Computed values

CsHgTlCl<sub>6</sub>(11-20) surface [P312, no. 149], 13.7 Å thin film
functional: GAM
EA: 4.9 eV

TiAu<sub>2</sub>Al, film with its surfaces parallel to the (110) planes, ~9 Å thick, outermost Al replaced by Tl
functional: PBEsol
mean density of states in a window of roughly ±0.2 eV centred on E<sub>F</sub>: 0.715 states/eV per atom

Ti<sub>4</sub>MoC<sub>4</sub>N [R-3m, no. 166]
functional: r2SCAN
lattice parameter a: 3.045 Å
c lattice constant: 37.42 Å

CaCu<sub>2</sub>GeSe<sub>4</sub>(1 0 0) surface [I-42m, no. 121], 9.1 Å thin film
functional: LDA
remark: doubtful: it includes the strain energy of another functional's geometry
γ<sub>surf</sub>: 0.8 J/m2

VCr<sub>3</sub>Pt<sub>12</sub> [Im-3m, no. 229]
functional: PBEsol
mixing enthalpy with respect to Pm-3m VPt<sub>3</sub> and Pm-3m CrPt<sub>3</sub>: -14.39 meV per atom
Voigt–Reuss–Hill shear modulus: 122.3 GPa
Hill-averaged Young's modulus: 318.5 GPa
maximum phonon frequency at Γ (simulation cell): 219.0 cm^-1
Poisson's ratio (Hill): 0.302
longitudinal sound velocity v<sub>l</sub> (polycrystalline): 4.847 km s⁻¹

PtCu4Ga [P-3m1], (10-10) surface, 3.6 Å film
functional: r2SCAN
mean nearest-neighbour distance: 2.398 Å
vertical distance between the film's topmost and bottommost nuclei: 2.465 Å
smallest interatomic separation: 2.332 Å

LaBiAl<sub>2</sub>O<sub>6</sub> [R32, no. 155], Sn<sub>Bi</sub> defect, sublattice concentration 1/4
functional: r2SCAN
substitution energy: 0.9 eV

Cs2K2CdP2 [R-3m], (11-20) surface, 11.5 Å film
functional: HSE06
mean nearest-neighbour distance: 2.960 Å
vertical distance between the film's topmost and bottommost nuclei: 9.190 Å
smallest interatomic separation: 2.403 Å

Zr<sub>5</sub>TaN<sub>6</sub> [Pm, no. 6], S<sub>N</sub> defect (next to 1 Ta and 5 Zr), sublattice concentration 1/12
functional: r2SCAN+D3(BJ)
substitution energy: 2.4 eV

zinc cyanamide (ZnCN<sub>2</sub>) [I-42d, no. 122], Ga<sub>Zn</sub> defect, sublattice concentration 1/12
functional: LDA
total magnetic moment per cell: 1 μB
maximum site-projected spin moment: 0.573 μB

YInI6, neutral Y-on-In antisite in a sheet, 32-atom cell, from the pure elements
functional: r2SCAN
E<sub>f</sub>: -4.2 eV

infinite-layer SrCuO<sub>2</sub> [P4/mmm, no. 123]
functional: PBEsol+DMFT
largest screened d-shell local moment in the paramagnetic phase: 0.163 μB
maximum short-time (τ = 0) d-shell moment: 0.750 μB